Computed values

| compound | symmetry | case | theory | remark | computed band gap [eV] |
|---|---|---|---|---|---|
| Pb3CdTe4 | P-43m | - | PBEsol | doubtful: the gap is so narrow that the bands may be crossed or inverted | 0.0 |
| Ir3Cu5 | P4mm | - | rev-vdW-DF2 | - | 0.0 |
| KNaBeGeCl6 | R3 | - | r²SCAN | - | 4.6 |
| Ti2Cr | I4/mmm | (001) in-plane biaxial strain of -1.5% | HSE06 | - | 0.0 |